Calculated properties

compound & symmetry & system & theory & remark & result \\
\hline
non-crystalline In–Ga–Zn oxide with [In]:[Ga]:[Zn] = 3:2:1 & - & O atom (neighbours Ga at 1.87 Å (which has 4 O), Zn at 1.95 Å (4 O), In at 2.07 Å (4 O); 3.2 Å from the defect) at an O vacancy (charge +2; the missing O was bonded to 1 In and 2 Ga; nearest metals In at 1.9 Å, Ga at 2.2 Å, Ga at 2.7 Å, Ga at 3.4 Å and Ga at 3.5 Å), 1 eV broadening applied, energy calibrant: measured ZnO peak & r2SCAN with a full core hole & not checked against measurements; a learned potential made the glass; includes a lasting rearrangement of the glass & oxygen K-edge photoabsorption cross section at peak 1 of 2 1.40 Mb; O K-edge absorption cross section at the 2nd of 2 peaks 0.45 Mb \\
bilayer of MoSiGeN4 (N-Ge-N-Mo-N-Si-N from the bottom) on WSi2N4 midway between AbBcBbA BcCaCcB and AbBcBbA CaAbAaC stacking & - & stacking written from the bottom layer up, anion sites capitalized, lattice mismatch fully accommodated by strain & r2SCAN+rVV10 & not checked against measurements & E$_{rel}$ vs. AbBcBbA BcCaCcB stacking 15.92 meV per unit cell; vertical distance between the nearest atomic planes of adjacent layers 3.013 Å; electrostatic potential difference (vacuum above minus vacuum below) 580.2 mV \\
HfZrO$_4$ & Pc, monoclinic & (C$_\text{O}$–Mg$_\text{Hf}$) defect complex, polar orthorhombic phase, Hf and Zr in alternate (001) planes, charge +1, spin 1/2, on the O site with 2 Hf and 1 Zr at a mean 2.11 Å, about C1 symmetry, nucleus: O with 1 C at 1.38 Å, 1 Mg at 2.12 Å, 1 Zr at 2.31 Å and 1 Hf at 2.67 Å, 1.38 Å from the atom with the most spin & DFT-HSE06 & this charge is never the stable one & smallest-magnitude principal value of the ¹⁷O hyperfine tensor 1.51 MHz; ¹⁷O principal hyperfine coupling constant (middle by magnitude) 2.93 MHz; ¹⁷O principal hyperfine coupling constant (largest in magnitude) -57.4 MHz; core contribution to the ¹⁷O Fermi contact term 15.0 MHz \\
clean TiN(100) & - & O atom (bonded to S, and to Ti of the surface; one of 2 alike) of intact adsorbed SO2, 0.86 nm⁻² coverage & r2SCAN on r2SCAN+rVV10 geometries & - & ground-state q$_{Bader}$(O) -1.22 e; net Bader charge of the core-ionized oxygen atom, core-hole charge included -0.77 e; gain in QTAIM electron population of the adsorbate due to the core hole (exaggerates the charge transfer) 0.58 \\
(0001) face of beta-Si$_3$N$_4$ bearing 6.0 OH and 6.0 NH species per square nanometre & - & C atom (in C11H24HfN3; bonded to 3 H and N; one of 6 alike) of reacted HfCp(NMe2)3 (turned into C11H24HfN3 (with H from the slab, on O)), 0.67 nm⁻² coverage & r2SCAN ΔSCF on r2SCAN+rVV10 geometries & not checked against measurements; the surface is metastable, as it has a lower form; other products may be lower & C 1s core-level shift relative to C bonded to 3 H and one N in gas-phase CpHf(NMe2)3 -0.03 eV; initial-state contribution to the C 1s core-level shift relative to C bonded to 3 H and N in gas-phase HfCp(NMe2)3 0.76 eV; screening part of the carbon 1s core-level shift measured from C with 3 H and one N as bonded neighbours in CpHf(NMe2)3 vapour -0.79 eV \\
alpha-Al2O3 & R-3c & Be on Al's site, charge +1, spin 1, about C1 symmetry, nucleus: Al with 6 O at 1.84 to 2.02 Å, 1.98 Å from the atom with the most spin & DFT-HSE06 & the isotropic part lacks core polarization & isotropic ²⁷Al HFCC -11.8 MHz; ²⁷Al anisotropic hyperfine constant b (A∥ = a + 2b) -0.43 MHz \\
OH* + * → H* + O* on Ir(100), with * a surface site & - & - & harmonic transition-state theory on RPBE//rev-vdW-DF2 & - & log₁₀ of the forward rate constant k$_f$ (s⁻¹) at 200 °C 5.4; log₁₀ of the forward rate constant k$_f$ (s⁻¹) at 300 °C 6.8; log₁₀ of the forward rate constant k$_f$ (s⁻¹) at 400 °C 7.7; base-10 logarithm of the per-site reverse rate constant in s⁻¹ at 300 °C and unit coverages 6.2 \\
gas-phase reaction CH3CH2N(CH3)CH3 → HN(CH3)2 + C2H4 & - & - & r2SCAN-D4//PBE0-D3(BJ) & the same calculation in ωB97M-V missed its lab check on main-group barriers & ΔH‡ at 298 K for one step 258.7 kJ/mol \\
diamond cubic Si & Fd-3m & Zn on Si's site next to interstitial Li, charge 0, spin 1/2, about C1 symmetry, nucleus: Si with 4 Si at 2.36 to 2.37 Å, 7.69 Å from the atom with the most spin & PBEsol on HSE06 geometries & probably depends on the cell's size & atomic spin population (Voronoi partitioning) 0.019 electrons \\
gas-phase oxidative addition TaHCp2 + PH3 → TaH2(PH2)Cp2 & - & - & PW6B95-D3(BJ)//ωB97X-D3(BJ) & the same calculation in ωB97M-V missed its lab check on transition metals' reaction enthalpies; strong spin-orbit coupling is left out & Δ$_r$H(298 K) -146.5 kJ/mol \\
gaseous W(CO)5(py)⁺ & - & doublet, cation of: pentacarbonyl(pyridine)tungsten & ωB97X-D3(BJ) & - & largest C–W–N bond angle 180 degrees \\
wurtzite GaN & - & point defect Os$_\text{Ga}$, charge +3, spin 1, about C3v symmetry, nucleus: N with 1 Os at 1.86 Å and 3 Ga at 2.07 to 2.09 Å, 1.86 Å from the atom with the most spin, mean of 3 alike & PBEsol on HSE06 geometries & - & isotropic hyperfine parameter A$_{iso}$ of ¹⁴N 0.23 MHz; axial part b of the ¹⁴N hyperfine interaction (A∥ = a$_{iso}$ + 2b) -1.73 MHz; C$_Q$(¹⁴N) 0.79 MHz; atomic spin population (Voronoi partitioning) 0.135 electrons \\
TaH$_3$Br$_2$ + SiH$_4$ → TaH$_4$Br + SiH$_3$Br (gas-phase ligand exchange) & - & - & PBE0-D3(BJ)//ωB97X-D3(BJ) & not checked against measurements & Δ$_r$H(298 K) 123.2 kJ/mol \\
Hf(NH$_3$)Br$_3$* → Hf(HBr)(NH$_2$)Br$_2$* on Hf/N-terminated HfN(100) & - & - & RPBE//rev-vdW-DF2 & - & forward activation barrier from the adsorbed reactant 1.63 eV \\
reaction AlH3(N(CH3)3)* → AlH2(N(CH3)3)* + H* on Al-terminated RuAl(100) precovered with 2.5 (EtCp) per nm² & - & in-plane cell area 1.61 nm² & harmonic transition-state theory on RPBE//rev-vdW-DF2 & the layer rearranges into a higher form than its reference, and a lower one may exist; the search may have missed a lower arrangement of the layer; any barrier to entering the layer is left out; may be too fast, as any rise to the separated fragments isn't counted & log10 γ (reaction probability per gas-phase collision with the surface, no blocking by the layer, 300 °C) -19.8 \\
hydroxylated (101) surface of α-cristobalite SiO$_2$, 4.9 OH nm⁻², all single silanols & - & reaction O-Co(C5H5)* + H2 → O-CoH* + CpH (co-reactant's ligand exchange; following O-H* + CoCp2 → O-Co(C5H5)* + CpH; the grafted Co is bonded to one O and one OH of the surface), A = 1.63 nm² per surface cell & ωB97M-V//r2SCAN+rVV10 & r2SCAN+rVV10 missed its lab check on barriers; a spin crossing wasn't calculated; the reference surface isn't in its lowest form & activation barrier relative to the adsorbed state 0.96 eV; ΔE‡_rev (adsorbed products) 0.35 eV; energetic span of the reaction path, desorption included (largest rise from any state to a later one) 1.04 eV \\
CaF2 & Fm-3m & O on F's site, net spin 1 μB at charge 0 and 0 μB at charge -1 & DD-r2SCAN & such values missed their lab check & E$_{em}$^vert (e⁻ capture, initial q = 0) 3.81 eV; vertical photoionisation energy for hole release from charge state 0 8.95 eV \\
W monomer on Pd(100) & - & - & r2SCAN+rVV10 & this method missed its lab check on metal adatoms; the adatom is metastable, as it's lower once it enters or rearranges the surface; the slab's magnetism may be an artefact & adsorption energy relative to the free atom (negative = bound) -6.667 eV \\
Ru(0001) + 1/4 ML O (hcp hollows, 2×2) & - & band of the up-and-down vibration of H bonded to three Ru (one mode per cell) at the reacting site after the step MeOH → OMe* + H* (MeOH dissociates at a bond to H), in-plane cell area of 1.0 nm² & rev-vdW-DF2 & such values missed their lab check in r2SCAN+rVV10; the product may have lower forms & band position (harmonic approximation) 1158 cm-1 \\
zinc-blende CdTe & F-43m & Re on Cd's site, net spin 0 μB at charge +1 and 1 μB at charge 0, in a metastable form at charge 0 & DD-r2SCAN & a lower electronic state was found & mass-weighted atomic displacement between the relaxed +1 and 0 charge states 4.50 amu^½ Å; max. atomic displacement, +1/0 0.19 Å \\
gaseous Co(iPr-amd)2⁺ & - & triplet, cation of: bis(N,N'-diisopropylacetamidinato)cobalt & ωB97X-D3(BJ) & - & Hirshfeld charge of the cobalt atom 0.43 e; least positive Hirshfeld charge on one N,N'-diisopropylacetamidinato ligand 0.28 e; most positive Hirshfeld charge on one N,N'-diisopropylacetamidinato ligand 0.29 e; Hirshfeld spin on Co 1.78; lowest Hirshfeld spin population on one N,N'-diisopropylacetamidinato ligand 0.09; highest Hirshfeld spin population on one N,N'-diisopropylacetamidinato ligand 0.13 \\
monoclinic ZrO2 & P21/c & N on O's site next to N on O's site, charge +2, spin 1, on the O site with 3 Zr at a mean 2.09 Å and the O site with 3 Zr at a mean 2.09 Å, about C1 symmetry, nucleus: Zr with 5 O at 2.03 to 2.17 Å and 2 N at 2.23 to 2.38 Å, 2.23 Å from the atom with the most spin & PBEsol on HSE06 geometries & the ground state is unsure; the isotropic part is numerically unsure by about 3 MHz; the isotropic part lacks core polarization & isotropic hyperfine parameter a for zirconium-91 11.6 MHz \\
O vacancy near the Al$_2$O$_3$/In-terminated InP(001) interface & - & 0.1 Å into the amorphous Al2O3 from interface 1, the upper cation-terminated (001) face of InP against Al2O3, total charge 0, reaction: the O vacancy + H2 → 2 H on its cations & r2SCAN+rVV10 + transition-state theory with a kT/h prefactor & one path at one site in one model; the products have a lower arrangement; not checked against measurements & log10 of the ZPE-corrected reverse rate constant in s⁻¹ at 125 °C 0.9; log10 of the ZPE-corrected reverse rate constant in s⁻¹ at 400 °C 6.0 \\
(2×1)-reconstructed Si$_{0.5}$Ge$_{0.5}$(100) surface with each dimer atom terminated by one chlorine atom & - & etch step H(g) → H (on the site's neighbour Si), with the surface's Ge-Si parted (the first reaction of H• near the Ge-Si back bond of (*Si)2(*SiCl)GeCl), near the site: one Si that starts bonded to Si at 2.34, Ge at 2.39, Ge at 2.40 and Ge at 2.40 Å, 1.22 nm² cell & transition-state theory on HSE06-D3(BJ)//r2SCAN+rVV10 & this method missed its lab check on barriers; another bond may react more easily; one random arrangement of the alloy; semilocal DFT tends to lower or remove radicals' barriers; the saddle may be that of another motion & log10 of the reaction rate per free site in s⁻¹ from the gas phase at 1 Torr and 25 °C 4.8; log10 of the reaction rate per free site in s⁻¹ from the gas phase at 1 Torr and 250 °C 5.0; log10 of the reaction rate per free site in s⁻¹ from the gas phase at 1 Torr and 600 °C 5.2 \\
Cu(hfac)(cod) adsorbed on Al-terminated θ-CuAl2(001) precovered with 3.8 C2H5 per nm² & - & 1.83 nm² cell, cod: 1,5-cyclooctadiene, hfac: hexafluoroacetylacetonate & rev-vdW-DF2 & this method missed its lab check on clean surfaces; the layer rearranges into a higher form than its reference, and a lower one may exist; an adsorbed state may be short-lived; it may split as it lands & energy of adsorption (negative = exothermic) -2.30 eV \\
first intermediate in the aqueous cleavage of the Ti-N bond of TiF3-NHTi(OH)3 (a cluster model of the oxidised surface of a nitride of Ti) by HF with H3O⁺ & - & 3 further explicit waters, etchant at 1 mol/L, its parts already together, a path on which the metal first binds the new group; at this point: with the bond whole and a new group other than water on the metal & B3LYP-D4/C-PCM & - & Ti-N bond distance (bond to the leaving group) 2.170 Å; length of the new Ti-O bond 1.784 Å; new bond–leaving group bond angle 95 degrees \\
a 5-atom W cluster on bare IrO2(110) & - & lowest heaped or upright form & r2SCAN+rVV10 & the thin slab distorts & minimum W–W distance within the cluster 2.36 Å; d$_{min}$ to surface O 1.92 Å; sum of the Bader charges of the cluster atoms 4.01 e; Hirshfeld net spin population N↑ − N↓ of the cluster 1.1 Bohr magnetons; cluster–support adhesion energy, E$_{adh}$ (gas-phase cluster fixed in the adsorbed geometry as reference, positive for binding) 19.72 eV \\
B at the coincidence boundary between Ru (0001) and TiN (001) & - & one impurity atom per 1.01 nm², near-coincidence match of 16:11 surface cells, in-plane rotation 4.3°, misfit accommodated by straining TiN 3.1% and -0.2% & DFT-PBEsol & the same calculation in r2SCAN missed its lab check; an idealized interface, with no sites tried inside the TiN & Rice-Wang embrittlement energy per solute atom, signed negative for embrittlers and positive for cohesion enhancers, solute ending up on the TiN fracture surface 2.26 eV \\
zircon-type ZrSiO$_4$ & - & point defect La$_\text{Zr}$, charge 0, spin 1/2, about C1 symmetry, nucleus: Si with 4 O at 1.59 to 1.65 Å, 1.65 Å from the atom with the most spin & DFT-HSE06 & the defect's images may have set the spin's place & atomic spin population (Voronoi partitioning) -0.008 electrons; net s-electron spin within the atom's projector augmented-wave sphere -0.003 electrons; N$_p$↑ − N$_p$↓ in the atom's PAW sphere -0.007 electrons \\
MoSi$_2$ & I4/mmm, tetragonal & freestanding 0.59-nm-thick (101)-oriented thin film, 6-atomic-layer slab, Si-terminated on both sides, unrelaxed spacing of 0.99 Å to the subsurface Mo layer, ordered N adlayer of 7.4 atoms/nm² on the top surface & RPBE on rescaled r2SCAN geometries & partly reconstructed from the ideal cut; functionals differ widely on its moments & density of states at the Fermi energy per conductor atom 0.628 states/(eV atom) \\
gas-phase dissociative ionization e⁻ + NbF5(PMe3) → NbF4(PMe3) + F⁺ + 2 e⁻ & - & - & B2GP-PLYP-D3(BJ)//ωB97X-D3(BJ) & not checked against measurements & thermochemical reaction threshold ΔE(0 K) 22.79 eV \\
bare (111)-oriented platinum surface & - & O atom (in C3NiO3; bonded to C; O-C 1.13 Å) of the adsorbed product of the step Ni(CO)4 → Ni(CO)3* + CO*, 0.94 nm⁻² coverage & RPBE ΔSCF on r2SCAN+rVV10 geometries & its lab check passed, but had no case like this; the program warned about the relaxation's electronic state; the product may have lower forms; a charge-transfer final state, so the main line may lie higher & O 1s binding energy (referenced to the Fermi level, calibrated to one measured line) 532.63 eV \\